Simulation summary

Task: estimate the DFT (r2SCAN) result for a Mg-on-Al substitution in AgAlSSe (No. 24) (substitution level 1/8).
Answer: substitution energy E<sub>sub</sub> 0.7 eV

Q: What does AM05 give for In substituting for Ge in GeSi7 (Pmn21) (1 in 4) (remark: doubtful: it includes the strain energy of another functional's geometry)?
A: The substitution energy E<sub>sub</sub> is 1.2 eV.

Q: What does DFT (r2SCAN) give for CsCaAt<sub>3</sub> (No. 63)?
A: The lattice parameter a is 4.783 Å, the b is 16.20 Å and the c-axis length is 12.49 Å.

Task: estimate the HISS result for the barium iridium sulfide BaIrS<sub>2</sub> (No. 63).
Answer: calculated bandgap 0.0 eV

Task: estimate the r2SCAN+D3(BJ)-ATM result for a (11-20) slab of strontium zinc fluoride SrZn<sub>2</sub>F<sub>6</sub> (No. 162) (thickness t = 5.3 Å).
Answer: E<sub>vac</sub> − E<sub>VBM</sub> 8.3 eV

Task: estimate the hybrid DFT (HSE06) result for the (100) surface of SrCuGaN (P4/nmm) (3.7 Å film) (remark: doubtful: it includes the strain energy of another functional's geometry).
Answer: surface energy σ 0.8 J/m^2

Task: estimate the DFT (r2SCAN) result for a neutral Pd vacancy defect (next to 4 Al and 8 Pt) in Pt<sub>4</sub>Pd<sub>3</sub>Al intermetallic (No. 139) (32-atom host supercell, chemical potentials taken from the elemental phases).
Answer: defect formation enthalpy ΔH<sub>f</sub> 0.9 eV

Task: estimate the DFT (r2SCAN) result for the (100) surface of Pb4S3Se (Pmmn) (10.5 Å film).
Answer: mean nearest-neighbour distance 2.865 Å, extent of the slab's atomic coordinates along the surface normal 8.544 Å and separation of the closest pair of atoms 2.798 Å

Task: estimate the DFT (LDA) result for the scandium zirconium titanium phosphide Sc<sub>2</sub>Zr<sub>3</sub>Ti<sub>3</sub>P<sub>4</sub> (No. 25).
Answer: density of states within about 0.4 eV of the Fermi energy 0.691 states/eV per atom

Task: estimate the DFT (r2SCAN) result for a (10-10) slab of hafnium gallium phosphide Hf<sub>6</sub>GaP<sub>2</sub> (No. 189) (thickness t = 18.5 Å).
Answer: work function φ 3.7 eV

Q: What does DFT (r2SCAN) give for a Zn-on-Ga substitution (site 2 of 2) in barium gallium oxide BaGa<sub>4</sub>O<sub>7</sub> (No. 31) (substitution level 1/16)?
A: The net spin magnetisation per cell is 1 Bohr magnetons and the largest on-site spin moment is 0.301 Bohr magnetons.

Task: estimate the DFT-PBEsol result for BaRh<sub>2</sub>Sn intermetallic (No. 194).
Answer: density of states within about 0.2 eV of the Fermi energy 0.675 states/eV per atom

Task: estimate the hybrid DFT (HSE06) result for neutral antisite Au on the Zn sublattice in Sr<sub>2</sub>Au<sub>3</sub>ZnGa<sub>4</sub> intermetallic (No. 115) (40-atom host supercell, chemical potentials taken from the elemental phases) (remark: doubtful: it includes the strain energy of another functional's geometry).
Answer: defect formation enthalpy ΔH<sub>f</sub> -0.5 eV

Task: estimate the SCAN+rVV10 result for Hf<sub>2</sub>Zr<sub>2</sub>S<sub>5</sub>Te<sub>3</sub> (No. 6).
Answer: density of states within about 0.4 eV of the Fermi energy 0.150 states/eV per atom

Task: estimate the DFT-PBEsol result for a neutral Hf vacancy in Hf2NbAl (P4/mmm) (32-atom cell).
Answer: density of states within about 0.4 eV of the Fermi energy 0.977 states/eV per atom

Task: estimate the EAM (force field) result for MoPd5Ag2 (I4/mmm).
Answer: cell volume per atom 16 Å³ per atom

Task: estimate the hybrid DFT (HSE06) result for a (10-10) slab of sodium lutetium oxide NaLuO<sub>2</sub> (No. 166) (thickness t = 3.8 Å).
Answer: calculated minimum direct energy gap 1.729 eV

Q: What does DFT (r2SCAN) give for a neutral O interstitial in Cs2Ag2ZrS3Se (P1) (36-atom cell, from the pure elements)?
A: The defect formation enthalpy ΔH<sub>f</sub> is -1.0 eV.

Task: estimate the DFT-PBEsol result for a (101) slab of vanadium tungsten silicide VW<sub>4</sub>Si<sub>3</sub> (No. 140) (thickness t = 10.7 Å).
Answer: work function φ 4.6 eV

Q: What does DFT-PBEsol give for the (001) surface of Ag2TeO3 (P21/c) (10.8 Å film)?
A: The conduction band minimum below the vacuum level is 3.6 eV.

Task: estimate the DFT (r2SCAN) result for neutral antisite Ta on the vanadium sublattice (5-fold site) in tantalum vanadium germanide Ta<sub>3</sub>V<sub>7</sub>Ge<sub>6</sub> (No. 189) (simulation box of 32 atoms).
Answer: mean outward NN displacement Δr around the defect 0.057 Å and largest atomic shift in the host crystal 0.094 Å

Q: What does MACE-MPA-0+D3(BJ) (machine-learned potential) give for neutral antisite Sb on the Ga sublattice (site 2 of 3) in In<sub>2</sub>Ga<sub>3</sub>AsSb<sub>4</sub> (No. 8) (30-atom host supercell, chemical potentials taken from the elemental phases)?
A: The defect formation enthalpy ΔH<sub>f</sub> is 1.2 eV.

Task: estimate the r2SCAN+SOC result for a Li-on-Cu substitution (site 3 of 3) in Sr<sub>2</sub>LaCu<sub>9</sub> intermetallic (No. 12) (substitution level 1/27) (remark: doubtful: it includes the strain energy of another functional's geometry).
Answer: substitution energy E<sub>sub</sub> 0.2 eV

Task: estimate the DFT (r2SCAN) result for the (001) surface of Ta10W (C2/m) (12.3 Å film).
Answer: surface energy σ 3.0 J/m^2

Q: What does r2SCAN+rVV10 give for an isolated sheet of barium vanadium fluoride BaV<sub>2</sub>F<sub>12</sub> (No. 1) (number of layers: 1)?
A: The formation energy is -3.3 eV/atom.

Q: What does DFT (LDA) give for N substituting for C (next to 2 Nb and 2 Si) in NbSi2C3 (Cm) (1 in 15)?
A: The density of states within about 0.4 eV of the Fermi energy is 0.341 states/eV per atom.

Q: What does BEEF-vdW give for In substituting for Sn (site 4 of 5) in AuCu6Sn5 (Pm) (1 in 10)?
A: The density of states within about 0.4 eV of the Fermi energy is 0.365 states/eV per atom.

Task: estimate the DFT (r2SCAN) result for Ir substituting for Mg in wurtzite MgSe (P63mc) (6.25% Ir).
Answer: net spin magnetisation per cell 3 Bohr magnetons and largest on-site spin moment 1.730 Bohr magnetons

Q: What does DFT-PBEsol give for a neutral Sb vacancy defect in nickel zinc antimonide Ni<sub>9</sub>Zn<sub>2</sub>Sb (No. 123) (simulation box of 48 atoms)?
A: The density of states within about 0.4 eV of the Fermi energy is 1.202 states/eV per atom, the near-E<sub>F</sub> spin polarization is -32.48 %, the net spin magnetisation per cell is 11.69 Bohr magnetons and the largest on-site spin moment is 0.427 Bohr magnetons.

Task: estimate the BLYP result for a (100)-oriented film of Ca<sub>4</sub>GeS<sub>5</sub> (thickness ≈ 9 Å, indices referred to the ordered cell, Zn substituted for the outermost Ca).
Answer: E<sub>vac</sub> − E<sub>VBM</sub> 5.2 eV

Q: What does DFT (r2SCAN) give for CdAs2 (P21/c)?
A: The separation of the closest pair of atoms is 2.422 Å.

Task: estimate the DFT (r2SCAN) result for La at a substitutional site (14-fold site) in A15 wolfram (substitution level 1/32) (remark: doubtful).
Answer: substitution energy E<sub>sub</sub> 5.0 eV